First-principles data

1. monoclinic HfO2, point defect Mo_i, charge +1, spin 1/2, about C1 symmetry, nucleus: O with 3 Hf at 2.12 to 2.21 Å and 1 Mo at 2.15 Å, 2.15 Å from the atom with the most spin: DFT-HSE06 ¹⁷O principal hyperfine coupling constant (smallest in magnitude) 2.11 MHz, intermediate-magnitude principal value of the ¹⁷O hyperfine tensor 4.22 MHz, oxygen-17 hyperfine interaction tensor eigenvalue farthest from zero -6.80 MHz, core-polarization contribution to the ¹⁷O isotropic hyperfine coupling constant 1.21 MHz
2. α-quartz SiO2, Mg_Si-N_O pair, charge -1, spin 1, about C1 symmetry, nucleus: O with 2 Si at 1.60 to 1.62 Å, 2.71 Å from the atom with the most spin: DFT-HSE06 ¹⁷O principal hyperfine coupling constant (smallest in magnitude) -2.56 MHz, intermediate-magnitude principal value of the ¹⁷O hyperfine tensor -3.14 MHz, oxygen-17 hyperfine interaction tensor eigenvalue farthest from zero -6.39 MHz, core-polarization contribution to the ¹⁷O isotropic hyperfine coupling constant 0.95 MHz
3. α-Al2O3 [R-3c], interstitial N, charge +1, spin 1, about C1 symmetry, nucleus: O with 4 Al at 1.84 to 2.01 Å, 2.57 Å from the atom with the most spin: DFT-HSE06 (remark: a lower, rearranged state exists; the ground state is unsure) ¹⁷O principal hyperfine coupling constant (smallest in magnitude) -3.45 MHz, intermediate-magnitude principal value of the ¹⁷O hyperfine tensor -3.51 MHz, oxygen-17 hyperfine interaction tensor eigenvalue farthest from zero -13.1 MHz, core-polarization contribution to the ¹⁷O isotropic hyperfine coupling constant 2.32 MHz